Relaxed structures from a DFT study of the reaction SiH3N(CH3)2* → N(CH3)2* + SiH3* on Ru/Si-terminated CsCl-type RuSi(110) precovered with 7.2 Cl per nm²

They can include metastable forms and reference structures, such as a clean host or a free molecule. Learned potentials proposed many of the starting structures, and made any amorphous part.

A slab (Cl7Ru32Si32), relaxed in rev-vdW-DF2 with the first 32 atoms held:
71
Lattice="10.1525 0 0 -3.3842 9.5719 0 0 0 25" pbc="T T F"
Ru 0.846 1.196 6
Si 3.384 1.196 6
Ru 5.922 1.196 6
Si 8.46 1.196 6
Si 0 3.59 6
Ru 2.538 3.59 6
Si 5.076 3.59 6
Ru 7.614 3.59 6
Ru -0.846 5.982 6
Si 1.692 5.982 6
Ru 4.23 5.982 6
Si 6.768 5.982 6
Si -1.692 8.375 6
Ru 0.846 8.375 6
Si 3.384 8.375 6
Ru 5.922 8.375 6
Si 0 0 8.072
Ru 2.538 0 8.072
Si 5.076 0 8.072
Ru 7.614 0 8.072
Ru -0.846 2.393 8.072
Si 1.692 2.393 8.072
Ru 4.23 2.393 8.072
Si 6.768 2.393 8.072
Si -1.692 4.786 8.072
Ru 0.846 4.786 8.072
Si 3.384 4.786 8.072
Ru 5.922 4.786 8.072
Ru -2.538 7.179 8.072
Si 0 7.179 8.072
Ru 2.538 7.179 8.072
Si 5.076 7.179 8.072
Ru 4.212 5.983 10.04
Ru 0.865 1.173 10.107
Ru 5.933 1.206 10.063
Ru 2.524 3.599 10.093
Si 5.068 3.589 10.145
Ru 7.631 3.579 10.095
Ru -0.865 5.961 10.076
Ru 0.839 8.409 10.053
Si 3.392 8.367 10.15
Ru 5.944 8.363 10.073
Si 3.382 1.185 10.185
Si 8.484 1.195 10.171
Si 0.004 3.613 10.21
Si 1.666 6.016 10.22
Si 6.754 5.989 10.176
Si -1.67 8.328 10.263
Si 1.711 2.393 12.125
Ru 4.248 2.404 12.094
Ru 5.831 4.779 12.081
Ru 2.6 7.216 12.12
Ru 4.247 9.541 12.076
Ru 2.555 0.003 12.218
Si 6.809 2.387 12.233
Ru 9.271 2.401 12.154
Si -1.65 4.808 12.209
Ru 0.85 4.862 12.18
Ru 7.597 7.108 12.189
Si 1.636 9.561 12.225
Si 0 0.038 12.346
Si 3.374 4.82 12.353
Si 5.084 7.167 12.356
Si -0.132 7.079 12.922
Cl 5.924 3.132 14.236
Cl 2.716 8.94 14.213
Cl 9.616 1.207 14.334
Cl 2.333 4.54 14.346
Cl 6.204 7.168 14.382
Cl 2.705 0.589 14.527
Cl -0.084 6.906 15.009
